Calculated properties

crystal  case  functional  remark  shortest adsorbate–surface H–N distance [angstrom]
atomic H adsorbed on TiN(111), with a full layer of NH in the places of the next N  adsorbate loading of 1.08 per nm²  vdW-DF2  an idealized termination  1.02